With DFT-r2SCAN, we obtain for BaCaSn in P4/nmm a Pugh ratio (K/G) of 1.66, a longitudinal sound velocity of 3.50 km/s, a transverse speed of sound of 2.02 km/s, a mean acoustic wave velocity of 2.24 km/s, a Debye temperature (ΘD) of 197 K and a minimum lattice thermal conductivity κ_min of 0.36 W/mK.
With DFT-r2SCAN, we obtain for Zn3Mg6Sr2 in P-62m (remark: metallic, and in good metals electrons carry most of the heat) a Pugh ratio (K/G) of 4.25, a longitudinal sound velocity of 3.84 km/s, a transverse speed of sound of 1.62 km/s, a mean acoustic wave velocity of 1.84 km/s, a Debye temperature (ΘD) of 185 K and a minimum lattice thermal conductivity κ_min of 0.45 W/mK.